{"compound": "Al2GaInO6", "space_group": "#164", "method": "DFT-PBEsol", "electron effective mass m* [m₀]": 0.29}
{"compound": "K2NbO6Ta", "space_group": "#160", "system": "biaxially strained by +3% in the (0001) plane", "method": "RPBE", "electron effective mass m* [m₀]": 1.54}
{"compound": "PbSe3Sn", "system": "two-dimensional structure, uniaxial ΔL/L0 = +1.2% along the in-plane direction orthogonal to a shortest lattice vector", "method": "r²SCAN+rVV10", "remark": "doubtful", "E_vac − EF [eV]": 6.05}
{"compound": "Nb3O8W", "space_group": "#12", "system": "-2.25% (001) biaxial strain, out-of-plane dimension fixed", "method": "DFT-r2SCAN", "D(E) averaged from about 0.4 eV below to about 0.4 eV above EF [states/eV per atom]": 0.397, "ΔE vs. the undeformed cell [meV atom⁻¹]": 20.75, "direction-averaged in-plane stress σip (positive for tension) [GPa]": -12.43}
{"compound": "sodium telluride (Na2Te)", "space_group": "#194", "method": "SevenNet-0 (machine-learned potential)", "elastic stiffness coefficient c11 [GPa]": 25.44, "elastic stiffness coefficient c12 [GPa]": 25.69, "elastic stiffness coefficient c13 [GPa]": 9.94, "elastic stiffness coefficient c33 [GPa]": 27.64, "elastic stiffness coefficient c44 [GPa]": 9.55}
{"compound": "HgS2Zn", "space_group": "#156", "method": "PET-OMAD-S (machine-learned potential)", "shear modulus (VRH average) [GPa]": 22.14, "Young's modulus (Voigt–Reuss–Hill average) [GPa]": 59.65, "elastic stiffness coefficient c11 [GPa]": 89.24, "elastic stiffness coefficient c12 [GPa]": 50.00, "elastic stiffness coefficient c13 [GPa]": 46.91, "elastic stiffness coefficient c33 [GPa]": 123.2}
{"compound": "Ti3ZrNb2N6", "space_group": "P3m1", "method": "WC", "D(E) averaged from about 0.4 eV below to about 0.4 eV above EF [states/eV per atom]": 0.428}
{"compound": "InGa5As6", "space_group": "P3m1", "method": "PBEsol0", "calculated lowest direct bandgap [eV]": 1.470}